At the r2SCAN+rVV10//rev-vdW-DF2 level, the bond scission of adsorbed SiHOH that gives SiOH* and H* on ruthenium (0001) (remark: not checked against measurements; a bond is so stretched that an adsorbate may be little more than its pieces) shows a reaction energy at infinite separation of the adsorbed species of -0.15 eV.
At the rev-vdW-DF2 level, the bond scission of adsorbed RhH(CO)2 that gives Rh(CO)2* and H* on rhodium (111) (remark: this method puts whole depositions too far uphill) shows a reaction energy at infinite separation of the adsorbed species of -0.13 eV.
According to r2SCAN+rVV10//rev-vdW-DF2, the elementary step *C6H6 → *cyclo[CCHCHCHCHCH] + *H on the Cu(111) facet (remark: not checked against measurements) has a reaction energy at infinite separation of the adsorbed species of 0.71 eV.
According to r2SCAN+rVV10//rev-vdW-DF2, the bond scission of adsorbed NCCN that gives CCN* and N* on iridium (211) (remark: not checked against measurements) has a reaction energy at infinite separation of the adsorbed species of -1.10 eV.
At the optB88-vdW//r2SCAN+rVV10 level, the reaction O-H* + Hf(MeCp)2Me(OMe) → O-Hf(MeCp)2(OMe)* + CH4 (Hf(MeCp)2Me(OMe) = methoxo(methyl)bis(methylcyclopentadienyl)hafnium) at a full inhibitor layer of trimethoxy(propyl)silane (bound by Si(nPr)(OMe)3 + H* → SiC5H13O2* + CH4O; 2.8 per nm²), less one molecule per cell, on amorphous SiO2 with 4.1 OH per nm² (1.45 nm² cell) (remark: not checked against measurements; one patch of a glass that a learned potential made; the separated products may be too high; the slab has a lower form) shows a reaction energy between isolated reactants and isolated products of -1.97 eV.
At the r2SCAN+rVV10//rev-vdW-DF2 level, the reaction CH3N(CH2)NH2* → CH3NCH2* + NH2* on Mo(110) (remark: not checked against measurements) shows a reaction energy at infinite separation of the adsorbed species of -2.44 eV.